Computed values

- TiO2 (Pca21), at 7.5 GPa: DFT (PBEsol) enthalpy relative to the P21/c structure 35.97 meV/atom